[r2SCAN meta-GGA] amorphous In-Zn oxide (In:Zn = 1:3), O atom (bonded to 2 In and 1 Zn; 2.64 Å from the defect) at an O vacancy holding two H (charge 0; as two H on metals; the missing O was bonded to 3 In and 1 Zn; nearest metals In at 1.7 Å, Zn at 2.3 Å, In at 2.4 Å, In at 2.7 Å and In at 3.6 Å) (remark: such values missed their lab check; a learned potential made the glass): ¹⁷O C_Q = -2.95 MHz, quadrupolar asymmetry parameter ηQ = 0.82
[transition-state theory on r2SCAN+rVV10] W(110) with its terrace covered by 0.9 F per nm², etch step *WO + *F → WOF(g) (the W is an adatom, and takes F from the terrace), A = 1.13 nm² per surface cell (remark: not checked against measurements; a higher saddle may lie on the way; the products lie above the transition state; the saddle may be that of another motion): log10[k(25 °C)/s⁻¹] for crossing the barrier = 7.7, log10[k(250 °C)/s⁻¹] for crossing the barrier = 9.9, log10[k(600 °C)/s⁻¹] for crossing the barrier = 11.0
[DD-PBE0 on HSE06 geometries] wurtzite AlN, S-vacancy pair (S_N–V_Al), charge 0, spin 1, about Cs symmetry, nucleus: S with 3 Al at 2.25 Å, part of the defect, 2.98 Å from the atom with the most spin (remark: the isotropic part lacks core polarization): A_iso(³³S) = 26.6 MHz, dipolar part T of the ³³S hyperfine tensor (A∥ = A_iso + 2T) = 3.19 MHz
[LC-ωPBE-D3(BJ)/SMD//B3LYP-D4] the aqueous cleavage of the Si-O bond of Si(CH2CH2CF3)(CH3)2-OSiH3 (a cluster model of a silylated oxide or low-k film) by HF, 3 further explicit waters, etchant at 1 mol/L, associative path (remark: this method missed its lab check; in ωB97M-V/SMD it lies below a neighboring minimum, so is no barrier from that side): ΔG_TS1 vs. isolated reactants (Si–F bond making plus 2 H transfers, T = 25 °C) = 108.5 kJ/mol, G(TS2) − ΣG(isolated reactants) for Si–O bond breaking with 2 H transfers at 25 °C = 106.4 kJ/mol
[DD-RSH-CAM] macedonite (PbTiO3), Pd substituting for Ti (Pd_Ti) (remark: a further charge may be stable): most positive thermodynamically stable charge state = 0.00 e, lowest stable charge state q = -4 e
[harmonic transition-state theory on rev-vdW-DF2] O2* splitting into 2 O* on Ir(111) precovered with 2.5 Me-amd per nm², 1.61 nm² cell, Me-amd: N,N'-dimethylacetamidinate (remark: this method missed its lab check on clean surfaces' barriers; an adsorbed state may be short-lived): lg(k_fwd/s⁻¹) at 200 °C = 12.6, lg(k_fwd/s⁻¹) at 300 °C = 12.7, lg(k_fwd/s⁻¹) at 400 °C = 12.7
[optB88-vdW//rev-vdW-DF2] SiH2Cl adsorbed on Si-terminated TaSi2(10-12) precovered with 7.9 Br per nm², 1.53 nm² cell (remark: the same calculation in rev-vdW-DF2 missed its lab check on clean surfaces; the surface itself rearranges; the layer rearranges into a higher form than its reference, and a lower one may exist; an adsorbed state may be short-lived; the layer has a lower arrangement that the search missed; may include a further rebuilding of the surface): formation energy relative to SiH4(g), HCl(g) and H2(g) = -0.70 eV, adsorption energy difference from the bare surface (positive if weaker) = 0.88 eV
[rev-vdW-DF2] RuF4(a) → RuF3(a) + F(a) on RuAl(110)-Al/Ru (remark: this method missed its lab check): reaction barrier measured from the adsorbed reactant = 0.47 eV
[HSE06 ΔSCF on r2SCAN geometries] amorphous Ga-Zn-O with Ga:Zn = 2:1, Ga atom (neighbours O at 1.93, 1.97, 1.98, 2.02 and 2.19 Å; H at 1.67 Å; nearest metal Ga at 2.81 Å; 1.67 Å from the defect) at interstitial H (charge -1; as H on metal; nearest metals Ga at 1.7 Å, Zn at 1.8 Å, Ga at 2.2 Å, Zn at 3.0 Å and Ga at 3.1 Å) (remark: not checked against measurements; a learned potential made the glass; usually not the lowest form at this charge; without the cell's charged background, about 0.2 eV higher per unit of positive charge): core-electron binding energy shift ΔCEBE of Ga 2p from the Ga mean in the defect-free film = -1.06 eV
[r2SCAN with a full core hole] amorphous In-Ga-Zn oxide (In:Ga:Zn = 3:1:1), O atom (neighbours Ga at 1.90 Å (which has 4 O), In at 2.09 Å (5 O), In at 2.22 Å (6 O), In at 2.43 Å (6 O); 2.0 Å from the defect) at an O vacancy (charge +2; the missing O was bonded to 2 In and 1 Ga; nearest metals Ga at 1.7 Å, In at 2.1 Å, In at 2.3 Å, In at 3.2 Å and Ga at 3.3 Å), 1 eV broadening, energy scale calibrated to ZnO's measured peak (remark: such values missed their lab check; a learned potential made the glass): O K-edge onset energy (σ = 0.25 Mb) = 532.04 eV, centre of gravity of the oxygen K-edge X-ray absorption spectrum over 528–548 eV = 538.26 eV, oxygen K-edge absorption peak energy (1st of 2 peaks) = 534.4 eV, energy of the 2nd of 2 peaks in the O K-edge XANES = 538.7 eV
[HSE06 on r2SCAN geometries] amorphous In-Ga oxide (In:Ga = 1:2), In atom (bonded to 6 O; 3.67 Å from the defect) at interstitial H (charge -1; as a hydroxyl; nearest metals Ga at 2.5 Å, Ga at 2.5 Å, Ga at 2.5 Å, Ga at 2.6 Å and In at 2.8 Å) (remark: such values missed their lab check, which had only other elements; a learned potential made the glass; metals trap two of the electrons, and in HSE06 such forms are almost never as stable as charge +1; includes a lasting rearrangement of the glass): C_Q (e²qQ/h) of ¹¹⁵In = -173 MHz
[r2SCAN meta-GGA] ZrN in Fm-3m, [110] tensile deformation with full transverse and shear relaxation: true stress at 15% tensile strain = 37.9 GPa, true stress at 17.5% tensile strain = 40.8 GPa, true stress at 20% tensile strain = 42.9 GPa
[GGA-PBEsol] α-quartz SiO2(10-10) with 7.6 vicinal SiOH/nm², band of the Si-O stretch of OH bonded to Si (mixed with the motion of the slab's own bonds; bend of OH bonded to Si; the 2nd highest in wavenumber of 3 such; 2 modes per cell) at the reacting site after the step O-H* + HfCl4 → O-HfCl3* + HCl, A_cell = 1.3 nm² (remark: such values missed their lab check in r2SCAN+rVV10; the product may have lower forms; less sure, as it couples to atoms that were held): intensity-weighted band center in the harmonic approximation = 913 cm^-1
[BEEF-vdW on rev-vdW-DF2 geometries] bare Al(111), ordered monolayer of the alkyne C14H26 (R-C≡CH → RCC* + ½ H2, R = dodecyl), 4.15 molecules per nm², 2 per cell (remark: not checked against measurements; a thicker slab binds a little more weakly): monolayer formation energy per molecule from the uncoated substrate and the vapor (negative values favorable) = -1.14 eV
[CCSD(T)//ωB97X-D3(BJ)] gas-phase dissociation 4-MeOC6H4NH2 → C7H7O (SMILES COc1cc[c]cc1) + NH2, parent molecule: 4-methoxyaniline (remark: not checked against measurements): BDE(0 K) = 4.38 eV
[r2SCAN on HSE06 geometries] monoclinic ZrO2 in P21/c, Mg-Nb pair (Mg_Zr–Nb_Zr), charge -2, spin 1/2, about C1 symmetry, nucleus: Mg with 6 O at 2.04 to 2.28 Å, part of the defect, 3.16 Å from the atom with the most spin: ²⁵Mg NQCC = 3.62 MHz, site spin magnetisation (Voronoi-cell integration) = 0.001 electrons
[r2SCAN+rVV10] vitreous GeSe2, reaction Se-Se + HCl → Se-Cl + H-Se of one molecule with one Se-Se bond, at one 2.35 Å bond picked as typical, with the attacked Se bonded to 1 Se and 1 Ge, and the leaving Se to 1 Se and 1 Ge at an angle of 96° to the bond, at the transition state (remark: a learned potential made the glass; other bonds change too; the highest of 2 saddles; the attacked bond doesn't fully break): magnitude of the imaginary frequency with all other glass atoms fixed = 773 cm^-1, d(Se_attacked–Se_leaving) = 2.73 Å, separation between the Se under attack and the incoming molecule's Cl = 2.40 Å, separation of the migrating hydrogen from the molecule-derived chlorine = 3.71 Å, distance between the leaving Se and the transferred H = 1.95 Å
[binary-encounter-Bethe (BEB) theory on G0W0 levels//ωB97X-D3(BJ)] gaseous MoCp2Cl, name: chlorobis(cyclopentadienyl)molybdenum (remark: not checked against measurements): maximum total electron-impact ionization cross section = 35.0 Å², energy of the electron-impact ionisation cross-section maximum = 68 eV
[harmonic transition-state theory on rev-vdW-DF2] reaction chd* → cyclo[CH2CHCHCHCHCH]* + H* on Ru(0001) precovered with 1.9 (Cp) per nm², 1.59 nm² cell, chd: 1,3-cyclohexadiene (remark: this method missed its lab check on clean surfaces' barriers; may be too fast, as any rise to the separated fragments isn't counted): lg(k_fwd/s⁻¹) at 200 °C = 13.0, lg(k_fwd/s⁻¹) at 300 °C = 13.0, lg(k_fwd/s⁻¹) at 400 °C = 13.0
[r2SCAN meta-GGA] cubic ZnS (F-43m) containing 8.0×10²⁰ cm⁻³ substitutional In on Zn sites (3.12% site fraction), periodically doped with neutral impurities, r2SCAN cell parameters from before doping, excluding SOC (remark: not checked against measurements; its carriers are neither clearly free nor bound): mean energy of the minority-spin In s level in the conduction band (above the valence band edge) = 3.08 eV, bottom of the minority-spin In s level in the conduction band (above the valence band edge) = 2.88 eV, top of the minority-spin In s level in the conduction band (above the valence band edge) = 3.26 eV, filling of the minority-spin In s level in the conduction band = 0.0 %, share on In of the minority-spin In s level in the conduction band = 43 %
[r2SCAN on HSE06 geometries] monoclinic HfO2 in P21/c, Zr-O pair (Zr_Hf–O_i), charge -1, spin 1/2, about C1 symmetry, nucleus: Hf with 8 O at 2.05 to 2.32 Å, 2.18 Å from the atom with the most spin (remark: this charge is never the stable one): site spin magnetisation (Voronoi-cell integration) = -0.012 electrons
[r2SCAN+rVV10] isolated Ni adatom on Os(0001) (remark: this method missed its lab check on metal adatoms): adatom adsorption energy E_ads (gas-phase atom as zero, negative if bound) = -4.437 eV
[r2SCAN meta-GGA] amorphous In-Ga-Zn oxide (In:Ga:Zn = 1:1:2), O atom (bonded to 1 In, 1 Ga and 2 Zn; 3.07 Å from the defect) at an O vacancy holding two H (charge +2; as one H on metal and a hydroxyl; the missing O was bonded to 2 In and 2 Zn; nearest metals Zn at 1.9 Å, In at 2.2 Å, In at 2.5 Å, Zn at 2.6 Å and Ga at 3.3 Å) (remark: not checked against measurements; a learned potential made the glass; without the cell's charged background, about 0.2 eV higher per unit of positive charge; with the core hole its sign may differ): O 1s XPS binding energy shift (initial-state approximation) referenced to the mean of all O sites in the defect-free film = 0.52 eV, initial-state O 1s core-level binding energy shift relative to the same atom in the defect-free structure = 0.22 eV
[HSE06 ΔSCF] SiO2/Si(001), O atom (bonded to 2 Si at 1.62 to 1.65 Å with an angle of 137°; 2.3 Å from the defect's centre; 1.9 Å into the amorphous SiO2 from the interface) at a Si dangling bond (backed by three O) with added Br (charge 0; 2.9 Å into the amorphous SiO2 from the interface) in a stack (remark: atoms' shifts narrowly missed their lab check; one small model of the interface): EB − ⟨EB⟩ for O 1s (average taken inside the amorphous SiO2 without the defect) = -0.36 eV
[rev-vdW-DF2] hydroxylated α-Al2O3(0001), with 15.3 bridging OH per nm², band of the C-O stretch of CO bonded to Ru (the lower in wavenumber of 2 such; one mode per cell) at the reacting site after the step Ru(chd)(CO)3 → Ru(chd)(CO)2* + CO (chd = 1,3-cyclohexadiene), 1.4 nm² cell (remark: not checked against measurements; the product may have lower forms): infrared band strength per cell for out-of-plane polarisation = 9.0 km/mol
[HSE06 at r2SCAN's lattice] HfZrO4 in Pc, W-H pair (W_Hf–H_i), polar orthorhombic phase, Hf and Zr in alternate (001) planes, charge -1, C1 symmetry, local vibrational mode: the 2nd highest of 3: wave number within the harmonic approximation = 1494 cm^-1
[rev-vdW-DF2] bare Re(0001) substrate, ordered monolayer of the carboxylic acid C13H26O2 (R-COOH → RCOO* + ½ H2, R = dodecyl), coverage 3.81 molecules nm⁻², 1 per surface cell: count of tail torsion angles in the gauche state = 0 per cell, average number of bonds anchoring the adsorbate to the surface = 2 per molecule, mean O_ads–Re_surf bond length = 2.15 Å
[TASK] O vacancy in the interfacial region of orthorhombic HfO2(100) on amorphous SiO2, 1.8 Å into orthorhombic HfO2 from interface 2, site bonded to 3 Hf (remark: one site in one model; not converged with the cell's size; the same calculation in HSE06 missed its lab check): ε(+2/+1) − E_VBM (orthorhombic HfO2) = 3.57 eV, ε(+1/0) − E_VBM (orthorhombic HfO2) = 3.65 eV, ε(0/-2) − E_VBM (orthorhombic HfO2) = 4.65 eV
[r2SCAN meta-GGA] ZrSi2 in Cmcm, interstitial S, another low site, S takes a site of Si and pushes that atom out, S next to 3 Si and 4 Zr, host Si displaced off the lattice sites, 0.42 Å from the nearest ideal Si site: QTAIM atomic charge q(S) = -1.20 e, V_Bader(S) = 18.8 Å³
[TASK on r2SCAN+rVV10 geometries] PbZr0.5Ti0.5O3(001) thin-film capacitor (polar tetragonal P4mm phase) with TiC(001) electrodes at zero bias (short circuit), 16 cation planes thick, ending in (Zr,Ti)O2 below and PbO above, ordered alloy, rock-salt TiC strained to fit the film, abrupt single-domain model, polarized toward the top interface (remark: not checked against measurements; the electrode is strained by up to 7.7%; carriers spilled into the film in r2SCAN+rVV10, so barriers and fields reflect a pinned band edge, not the interface): out-of-plane E-field in the film (negative if depolarizing) = -4.7 MV/cm
[HISS] 4H-SiC, As-vacancy pair (As_Si–V_Si), Si h site and Si k site, spin polarization 1 μB at q=-2, 0 μB at q=-3, metastable atomic arrangement at q=-2 (remark: such values missed their lab check): photoluminescence linewidth at 0 K for recombination of a valence-band hole with the defect in charge state -3 = 0.45 eV
[GGA-PBEsol] β-Si3N4(0001) surface terminated with 6.0 NH2 and 6.0 NH per nm², band of the N-C stretch of CH2 bonded to C and N (mixed with the C-C stretch of CH3 bonded to C; rock of CH3 bonded to C; the lower in wavenumber of 2 such; one mode per cell) at the reacting site before the step N-Hf(NH2)(NEtMe)2* + NH3 → N-Hf(NH2)2(NEtMe)* + HNEtMe (earlier: Hf(NEtMe)4 binds at N-H and loses NEtMe as HNEtMe, then NH3 replaces the grafted group's NEtMe with NH2, releasing HNEtMe), A_cell = 1.5 nm² (remark: not checked against measurements): infrared band strength per cell for out-of-plane polarisation = 1.3 km/mol